DFT results

With r²SCAN, we obtain for As2Ca2Zn [Pm, #6] an average volume per atom of 23.2 A^3/atom.
Calculations on G-type Nd2O7Si2 [P2_1/c, #14] with r²SCAN (remark: 4f moments left out) yield a magnetization M of 0.00 μB per atom.
With HSE06, we obtain for chalcopyrite CuInTe2 a magnetization M of 0.00 μB per atom.
Calculations on As2Cd [P4_12_12, #92] with r²SCAN+rVV10 yield a modulus of rigidity of 22 GPa and a Young's modulus of 58 GPa.
With HSE06, we obtain for AgCd2GaTe4 [I-42m, #121] a calculated band gap of 1.41 eV.
Calculations on Al2Y [P6/mmm, #191] with r²SCAN yield an average volume per atom of 21.0 A^3/atom.
Calculations on Cu2ZnGeTe4 [I-4] with r²SCAN yield a magnetization M of 0.00 μB per atom.
Calculations on OsSi3Y [I4mm, #107] with PBEsol yield an incompressibility of 137 GPa.
With r²SCAN, we obtain for V2RuSi [Pma2] a magnetization M of 0.00 μB per atom.
With r²SCAN, we obtain for O4SiZr [I4_1/amd, #141] a fully quasi-harmonic mean linear thermal expansivity at room temperature computed with r2SCAN of 2.9 ppm/°C and an absolute ratio of negative- to positive-Grüneisen mode contributions to thermal expansion at room temperature, calculated with r²SCAN of 15 %. Experiment gives it a linear thermal expansion coefficient of 4.5 10⁻⁶/K (zircon, 298 to 623 K).
Calculations on the (01-12) surface of TlNbI6 [R3] with r²SCAN+rVV10 (remark: may be polar) yield a surface energy per unit area of 0.19 J/m2.
Calculations on BaHfTe3 [Pnma, #62] (temperature: 600, bands: hse06, carriers: electrons, doping: 19) with AMSET without the carriers' screening of phonons (r²SCAN's bands fitted to HSE06's, with spin-orbit coupling) yield a μ_n at 600 K from AMSET of 28 cm² V⁻¹ s⁻¹, an AMSET electron mobility along the second-best axis at 600 K of 25 cm² V⁻¹ s⁻¹, a fraction of electron scattering due to polar phonons in the pure crystal at 600 K of 98 %, a 1/τ_POP (electrons, pure crystal, 600 K) of 196.1 per ps, an electron mobility at n = 10¹⁹ cm⁻³ and 600 K (AMSET) of 27 cm² V⁻¹ s⁻¹ and an electrical conductivity at an electron concentration of 10¹⁹ cm⁻³ and 600 K (AMSET) of 44 S/cm.